Calculated properties

beta-cristobalite silicon dioxide in Fd-3m, No. 227, +1.2% uniaxial strain along [001] by GGA-PBE -> density 1.915 g/cm³, mean distance to the nearest neighbour 1.617 Å, shortest distance from O to its first shell of neighbours 1.617 Å, longest distance from O to its first shell of neighbours 1.617 Å, mean transverse strain -0.490 % [measured: unstrained SiO2 (β-cristobalite, Fd-3m): density = 2240 kg/m³ (high-temperature form)]
Ba2SnPbO6 in P4/mmm, No. 123, P4/mmm order with 33% unlike pairs by r2SCAN meta-GGA -> density 7.699 g/cm³, mean distance to the nearest neighbour 2.255 Å
AsP2 in C2/m, No. 12 by PBE+D3(BJ) -> density 4.781 g/cm³, mean distance to the nearest neighbour 2.474 Å, lattice constant a 6.157 Å, lattice constant b 3.535 Å, lattice constant c 4.368 Å, β of the conventional cell 90.33 °
LaAl2N3 in P-3m1, No. 164 by GGA-PBEsol -> density 5.869 g/cm³, mean distance to the nearest neighbour 2.168 Å, lattice constant a 3.125 Å, lattice constant c 7.861 Å, mean distance from the Al site to its 6 nearest neighbours 2.120 Å
TiWRuNi in P4mm, No. 99 by GGA-PBE -> density 11.34 g/cm³, mean distance to the nearest neighbour 2.546 Å, lattice constant a 3.139 Å, lattice constant c 5.820 Å, mean distance from the Ni site to its 14 nearest neighbours 2.807 Å
SnPbHf2O6 in Amm2, No. 38 by r2SCAN meta-GGA -> density 9.139 g/cm³, mean distance to the nearest neighbour 2.072 Å, lattice constant a 8.167 Å, lattice constant b 5.831 Å, lattice constant c 5.943 Å, mean distance from the Pb site to its 5 nearest neighbours 2.593 Å
YIn5N6 in P2/m, No. 10 by GGA-PBEsol -> density 8.035 g/cm³, mean distance to the nearest neighbour 2.312 Å, lattice constant a 5.723 Å, lattice constant b 3.335 Å, lattice constant c 8.089 Å, β of the conventional cell 90.06 °
zinc-blende tin carbide, +1.6% uniaxial strain along [110] by GGA-PBEsol -> density 6.746 g/cm³, mean distance to the nearest neighbour 2.182 Å, shortest distance from C to its first shell of neighbours 2.182 Å, longest distance from C to its first shell of neighbours 2.191 Å, mean transverse strain -0.304 %
BaTaSbO6 in F-43m, No. 216 by GGA-PBEsol -> density 7.100 g/cm³, mean distance to the nearest neighbour 2.074 Å, lattice constant a 7.945 Å, mean distance from the Ba site to its 12 nearest neighbours 2.809 Å
CdCu2O3 in Cm, No. 8 by GGA-PBE -> density 6.111 g/cm³, mean distance to the nearest neighbour 1.992 Å, lattice constant a 12.73 Å, lattice constant b 3.402 Å, lattice constant c 7.432 Å, β of the conventional cell 103.8 °
TaW2HfSe8 in P-6m2, No. 187 by PBE+D3(BJ) -> density 8.867 g/cm³, mean distance to the nearest neighbour 2.584 Å, lattice constant a 3.399 Å, lattice constant c 25.43 Å, mean distance from the Hf site to its 6 nearest neighbours 2.630 Å
MoPI in P-6m2, No. 187 by rev-vdW-DF2 -> density 5.754 g/cm³, mean distance to the nearest neighbour 2.580 Å, lattice constant a 3.694 Å, lattice constant c 12.39 Å, mean distance from the Mo site to its 6 nearest neighbours 2.619 Å